Calculated properties

r2SCAN predicts that a Ga atom (bonded to 4 O; 3.75 Å from the defect) at an O vacancy (charge +2; the missing O was bonded to 2 Ga and 1 Zn; nearest metals Ga at 2.3 Å, Zn at 2.4 Å, Ga at 2.6 Å, Ga at 3.5 Å and Ga at 3.6 Å) in amorphous InGaZnO_x (In/Ga/Zn molar ratio 1/4/1) (remark: not checked against measurements; a learned potential made the glass; without the cell's charged background, about 0.2 eV higher per unit of positive charge; with the core hole its sign may differ) has an initial-state chemical shift of the Ga 1s binding energy from its mean in the defect-free film of -0.42 eV and an initial-state ΔBE(Ga 1s) vs. the same atom without the defect of 0.08 eV.

HSE06-D3(BJ)//r2SCAN+rVV10 predicts that the etch step (*N)(*O)2Si(NH2) + HF(g) + NH3(g) → (*O)2SiF(NH2) + *NH + NH3(g) (HF breaking the Si-N back bond, with NH3 as the proton's relay) on amorphous Si₂N₂O with surface concentrations [NH₂] = 1.7 nm⁻², [OH] = 3.4 nm⁻² and [NH] = 3.4 nm⁻² (at the Si that starts bonded to O at 1.63, O at 1.64, N at 1.71 and N at 1.72 Å, whose 1.72 Å bond breaks, 1.18 nm² cell) (remark: its edge-sharing tetrahedra may be unusually reactive; one patch of a glass that a learned potential made; one site of one small amorphous model; the surface is metastable, as it has a lower form) has a computed HOMO–LUMO gap of the thin slab after the step (including surface states, any gaseous product removed) of 5.12 eV, a position of the slab's highest occupied electronic level after the step and loss of any gaseous product (vacuum level set to zero) of -6.15 eV and an E_LUMO − E_vac of the slab (after the step, any gaseous product desorbed) of -1.03 eV.

ωB97X-D3(BJ) predicts that the NbBr₅ + SiH₂Cl₂ → NbHBr₄ + SiHBrCl₂ ligand-exchange transition state in the gas phase (singlet path) has an interatomic distance R(Nb-Br) of the cleaving bond of 2.74 Å, a Nb–Br Mayer BO (bond being broken) of 0.57, an interatomic distance R(Si-H) of the cleaving bond of 1.71 Å, a Si–H Mayer BO (bond being broken) of 0.37, a r(Nb–H) for the bond being formed of 1.82 Å and a Mayer bond order of the incipient Nb···H bond of 0.53.

r2SCAN ΔSCF on r2SCAN+rVV10 geometries gives an O atom (in C2H5O; bonded to C, and to 3 Ti of the surface) of reacted EtOH (split into C2H5O (on Ti) and H (on Ti)) on uncovered (0001) face of titanium (coverage 0.84 per nm²) (remark: its lab check passed, but had no case like this; other products may be lower) an O 1s core-level binding energy (CLBE, Fermi-level reference, aligned to one measured peak) of 532.33 eV.